crystal & symmetry & method & remark & result \\
\hline
trigonal ordered PbHgSe$_{1.5}$Te$_{0.5}$ & P3m1 & LDA & without LO-TO splitting & top zone-centre optical mode 161 cm⁻¹ \\
rhombohedral ordered In$_{0.5}$Al$_{2.5}$N$_{2}$P & R3 & GGA-PBEsol & - & electron effective mass 0.25 m_0 \\